First-principles data

transition-state theory on r2SCAN+rVV10 (no better than guessing on published processes) run on uncovered TiN(100) compared with amorphous SiO2 having an OH density of 4.1 nm⁻², initial uptake of tricarbonyl(trimethylenemethane)ruthenium after the inhibitor 1-hexyne (100 Pa; a layer with a one-molecule gap in each cell wherever it stays), precursor partial pressure 10 Pa (remark: this method missed its lab check on sticking probabilities; first steps on ideal surfaces, not a film's selectivity; one patch of a glass that a learned potential made; the limits are for a further step that takes 1 s or no time; the reference surface relaxed to a lower form; the slab has a lower form; this approach missed its lab check on selectivity; uptake on TiN(100) is rough) finished: lower bound on log10 of the TiN(100):SiO2 uptake-rate ratio at 150 °C = -8.3, lower bound on log10 of the TiN(100):SiO2 uptake-rate ratio at 250 °C = -9.0, lower bound on log10 of the TiN(100):SiO2 uptake-rate ratio at 350 °C = -9.5, upper end of the estimated range of log10 of the TiN(100)-to-SiO2 uptake rate ratio at 150 °C = 4.6, upper end of the estimated range of log10 of the TiN(100)-to-SiO2 uptake rate ratio at 250 °C = 5.5, upper end of the estimated range of log10 of the TiN(100)-to-SiO2 uptake rate ratio at 350 °C = 6.9